First-principles data

With r2SCAN meta-GGA, we obtain for Ti₂Fe₃Sb₂(112̄0) [R3m] (6.3 Å film) a mean NN distance of 2.475 Å, a distance between the top and bottom atomic planes of the slab of 4.567 Å and a minimum nearest-neighbour distance of 2.289 Å.
Calculations on the Sᵢ⁰ defect in Hf₃ZrS₆Se₂ [Pm] (24-atom cell) with DFT-LDA yield a calculated widest gap in the density of states around EF of 0.605 eV and a calculated electronic gap between occupied and empty levels of 0.605 eV.
Calculations on InAl₃P₃Sb [R3m] with DFT (PBEsol) yield a cell volume per atom of 24 A^3/atom.
With HSEsol, we obtain for the (11-20) surface of Ba3Ca [P-6m2] (8.4 Å film) a calculated Eg of 0.0 eV.
Calculations on ordered MoS₀.₅Se₁.₅ [Pmm2] with M05-2X yield a calculated widest gap in the density of states around EF of 3.322 eV and a calculated electronic gap between occupied and empty levels of 3.322 eV.
With HSE06 hybrid DFT, we obtain for K4Sr3CdBi4 [I-42m] (remark: doubtful: it includes the strain energy of another functional's geometry) a ΔE_mix vs. P4/nmm KSrBi and P4/nmm KCdBi of -7.289 meV atom⁻¹.
With r2SCAN meta-GGA, we obtain for the Fᵢ⁰ defect in Cs₂IrF₆ [Fm3̄m] (36-atom cell, from the pure elements) (remark: doubtful: the reference from which the result counts may be unsound) a ΔEf of -0.5 eV.
Calculations on CuPtSb(110) [F4̄3m] (10.7 Å film) with HSE06 hybrid DFT (remark: doubtful: it includes the strain energy of another functional's geometry) yield a surface energy γ of 1.0 J m-2.
Calculations on Cl substituting for S (site 2 of 3) in Pb6S5Te [P-3m1] (1 in 15) with SOGGA yield a calculated widest gap in the density of states around EF of 0.335 eV and a calculated electronic gap between occupied and empty levels of 0.000 eV.
With HSE06 hybrid DFT, we obtain for the Pb_{Al} defect (12-fold site) in Ti₂Co₃Al₃ [P4mm] (1 in 12) a ΔE_sub of 1.8 eV.
Calculations on the v_{Pd}⁰ defect (site 3 of 3) in Ba₂ScPd₄Sn₃ [P4̄m2] (30-atom cell) with DFT (PBEsol) yield an electronic DOS in a window of about ±0.4 eV centered on the Fermi energy of 0.651 states/eV per atom.
With r2SCAN meta-GGA, we obtain for Ti2Pt2GeSi [R3m] a calculated widest gap in the density of states around EF of 1.080 eV and a calculated electronic gap between occupied and empty levels of 1.080 eV.